{"formula": "Rh2ZnAl", "sg": "Fm-3m", "xc": "r2SCAN", "elastic constant (C11) [GPa]": 329, "elastic constant (C12) [GPa]": 148, "elastic constant (C44) [GPa]": 118}
{"formula": "ZnCoON", "sg": "P4/nmm", "xc": "r2SCAN", "elastic constant (C11) [GPa]": 227, "elastic constant (C12) [GPa]": 177, "elastic constant (C13) [GPa]": 122, "elastic constant (C33) [GPa]": 166, "elastic constant (C44) [GPa]": 43.1, "elastic constant (C66) [GPa]": 88.8}
{"formula": "orthorhombic Cu3RhCa4", "sg": "Pmm2", "xc": "r2SCAN", "elastic constant (C44) [GPa]": 24.8, "elastic constant (C55) [GPa]": 24.3, "elastic constant (C66) [GPa]": 25.8}
{"formula": "rhombohedral ScSbO3", "sg": "R3m", "xc": "r2SCAN", "elastic constant (C11) [GPa]": 187, "elastic constant (C12) [GPa]": 96.1, "elastic constant (C13) [GPa]": 43.7, "elastic constant (C33) [GPa]": 105, "elastic constant (C44) [GPa]": 24.7, "elastic constant (C14) [GPa]": -5.9}
{"formula": "MnAlGe", "sg": "Pnma", "xc": "r2SCAN", "elastic constant (C11) [GPa]": 150, "elastic constant (C12) [GPa]": 42.2, "elastic constant (C13) [GPa]": 32.9, "elastic constant (C22) [GPa]": 128, "elastic constant (C23) [GPa]": 32.3, "elastic constant (C33) [GPa]": 145}
{"formula": "rhombohedral AgMg6La", "sg": "R-3m", "xc": "r2SCAN", "elastic constant (C11) [GPa]": 80.6, "elastic constant (C12) [GPa]": 23.9, "elastic constant (C13) [GPa]": 25.6, "elastic constant (C33) [GPa]": 58.5, "elastic constant (C44) [GPa]": 17.2, "elastic constant (C14) [GPa]": -9.5}
{"formula": "Co3RhAs4", "sg": "Pm", "xc": "r2SCAN", "elastic constant (C11) [GPa]": 281, "elastic constant (C12) [GPa]": 122, "elastic constant (C13) [GPa]": 114, "elastic constant (C22) [GPa]": 261, "elastic constant (C23) [GPa]": 109, "elastic constant (C33) [GPa]": 225}
{"formula": "LaPdPt3B", "sg": "P6/mmm", "xc": "r2SCAN", "elastic constant (C11) [GPa]": 290, "elastic constant (C12) [GPa]": 126, "elastic constant (C13) [GPa]": 114, "elastic constant (C33) [GPa]": 292, "elastic constant (C44) [GPa]": 48.9}
{"formula": "monoclinic ordered Y3PtSe1.5S0.5", "sg": "C2/m", "xc": "r2SCAN", "elastic constant (C44) [GPa]": 39.2, "elastic constant (C55) [GPa]": 37.3, "elastic constant (C66) [GPa]": 39.3, "elastic constant (C15) [GPa]": -11.5, "elastic constant (C25) [GPa]": 11.2, "elastic constant (C35) [GPa]": -1.3}
{"formula": "monoclinic WYSr2O6", "sg": "P21/c", "xc": "r2SCAN+U", "elastic constant (C46) [GPa]": 7.3}
{"formula": "monoclinic Co5Si", "sg": "C2/m", "xc": "r2SCAN", "elastic constant (C44) [GPa]": 157, "elastic constant (C55) [GPa]": 119, "elastic constant (C66) [GPa]": 162, "elastic constant (C15) [GPa]": -49.8, "elastic constant (C25) [GPa]": -1.5, "elastic constant (C35) [GPa]": 48.1}
{"formula": "Cs2Co(SO4)2·6H2O", "sg": "P21/c", "xc": "r2SCAN+U", "elastic constant (C11) [GPa]": 41.3, "elastic constant (C12) [GPa]": 19.6, "elastic constant (C13) [GPa]": 24.5, "elastic constant (C22) [GPa]": 46.4, "elastic constant (C23) [GPa]": 15.0, "elastic constant (C33) [GPa]": 42.9}
{"formula": "K3Yb(SO4)3", "sg": "Cc", "xc": "r2SCAN", "elastic constant (C44) [GPa]": 26.3, "elastic constant (C55) [GPa]": 20.7, "elastic constant (C66) [GPa]": 18.2, "elastic constant (C15) [GPa]": 2.1, "elastic constant (C25) [GPa]": -0.4, "elastic constant (C35) [GPa]": 3.8}
{"formula": "cubic In2Ba6NF", "sg": "Fm-3m", "xc": "r2SCAN+rVV10", "elastic constant (C11) [GPa]": 47.0, "elastic constant (C12) [GPa]": 22.8, "elastic constant (C44) [GPa]": 17.8}
{"formula": "Cu2HgSnSe2S2", "sg": "Fmm2", "xc": "r2SCAN", "elastic constant (C44) [GPa]": 30.8, "elastic constant (C55) [GPa]": 28.3, "elastic constant (C66) [GPa]": 13.6}
{"formula": "monoclinic GaZnAgMg2", "sg": "P21/m", "xc": "r2SCAN", "elastic constant (C46) [GPa]": -6.3}
{"formula": "CaCoO3", "sg": "P-1", "xc": "r2SCAN+U", "elastic constant (C24) [GPa]": 0.1, "elastic constant (C25) [GPa]": 12.6, "elastic constant (C26) [GPa]": -9.2, "elastic constant (C34) [GPa]": -7.5, "elastic constant (C35) [GPa]": 40.0, "elastic constant (C36) [GPa]": 5.2}
{"formula": "TiS2", "sg": "I4/m", "xc": "r2SCAN", "remark": "elastically unstable", "elastic constant (C11) [GPa]": 55.3, "elastic constant (C12) [GPa]": 46.3, "elastic constant (C13) [GPa]": 25.8, "elastic constant (C33) [GPa]": 132, "elastic constant (C44) [GPa]": 36.7, "elastic constant (C66) [GPa]": 12.2}
{"formula": "monoclinic USr3O6", "sg": "P21/c", "xc": "r2SCAN", "elastic constant (C11) [GPa]": 168, "elastic constant (C12) [GPa]": 79.3, "elastic constant (C13) [GPa]": 66.8, "elastic constant (C22) [GPa]": 180, "elastic constant (C23) [GPa]": 65.3, "elastic constant (C33) [GPa]": 150}
{"formula": "orthorhombic Ti3B4", "sg": "Immm", "xc": "r2SCAN", "elastic constant (C44) [GPa]": 219, "elastic constant (C55) [GPa]": 236, "elastic constant (C66) [GPa]": 251}
{"formula": "triclinic PdPS4", "sg": "P-1", "xc": "r2SCAN+rVV10", "elastic constant (C44) [GPa]": 16.7, "elastic constant (C55) [GPa]": 10.4, "elastic constant (C66) [GPa]": 10.5, "elastic constant (C14) [GPa]": -1.7, "elastic constant (C15) [GPa]": 1.8, "elastic constant (C16) [GPa]": -0.9}
{"formula": "triclinic C26H24MnN6O2S2", "sg": "P-1", "xc": "r2SCAN+rVV10", "elastic constant (C45) [GPa]": 2.6, "elastic constant (C46) [GPa]": 2.1, "elastic constant (C56) [GPa]": 3.8}
{"formula": "monoclinic MoInSr2O6", "sg": "P21/c", "xc": "r2SCAN+U", "elastic constant (C46) [GPa]": 0.5}
{"formula": "KYP4O12", "sg": "C2/c", "xc": "r2SCAN", "elastic constant (C44) [GPa]": 32.5, "elastic constant (C55) [GPa]": 31.7, "elastic constant (C66) [GPa]": 27.2, "elastic constant (C15) [GPa]": -2.0, "elastic constant (C25) [GPa]": 4.4, "elastic constant (C35) [GPa]": -2.1}
{"formula": "monoclinic CuSeO3", "sg": "P21/m", "xc": "r2SCAN+rVV10", "elastic constant (C46) [GPa]": -9.7}
{"formula": "monoclinic TaHf5C6", "sg": "C2/m", "xc": "r2SCAN", "elastic constant (C44) [GPa]": 217, "elastic constant (C55) [GPa]": 215, "elastic constant (C66) [GPa]": 209, "elastic constant (C15) [GPa]": -9.7, "elastic constant (C25) [GPa]": 10.4, "elastic constant (C35) [GPa]": 0.2}
{"formula": "CaFe3F9", "sg": "P21/m", "xc": "r2SCAN+U", "elastic constant (C11) [GPa]": 107, "elastic constant (C12) [GPa]": 38.1, "elastic constant (C13) [GPa]": 65.2, "elastic constant (C22) [GPa]": 146, "elastic constant (C23) [GPa]": 32.4, "elastic constant (C33) [GPa]": 112}
{"formula": "SrAg4Ga", "sg": "Cmmm", "xc": "r2SCAN", "elastic constant (C11) [GPa]": 102, "elastic constant (C12) [GPa]": 41.9, "elastic constant (C13) [GPa]": 54.0, "elastic constant (C22) [GPa]": 105, "elastic constant (C23) [GPa]": 57.2, "elastic constant (C33) [GPa]": 127}
{"formula": "orthorhombic ZrInAgS4", "sg": "Imma", "xc": "r2SCAN", "elastic constant (C11) [GPa]": 122, "elastic constant (C12) [GPa]": 42.0, "elastic constant (C13) [GPa]": 57.0, "elastic constant (C22) [GPa]": 109, "elastic constant (C23) [GPa]": 64.9, "elastic constant (C33) [GPa]": 88.4}
{"formula": "tetragonal Ni3FeCa2As4", "sg": "P-4m2", "xc": "r2SCAN", "elastic constant (C11) [GPa]": 156, "elastic constant (C12) [GPa]": 64.2, "elastic constant (C13) [GPa]": 80.8, "elastic constant (C33) [GPa]": 155, "elastic constant (C44) [GPa]": 50.1, "elastic constant (C66) [GPa]": 34.9}
{"formula": "orthorhombic ZnCu2GeTe2S2", "sg": "Fmm2", "xc": "r2SCAN", "elastic constant (C11) [GPa]": 106, "elastic constant (C12) [GPa]": 27.5, "elastic constant (C13) [GPa]": 52.2, "elastic constant (C22) [GPa]": 125, "elastic constant (C23) [GPa]": 50.3, "elastic constant (C33) [GPa]": 91.0}
{"formula": "orthorhombic AlPtCa", "sg": "Pnma", "xc": "r2SCAN", "elastic constant (C44) [GPa]": 57.9, "elastic constant (C55) [GPa]": 35.9, "elastic constant (C66) [GPa]": 30.5}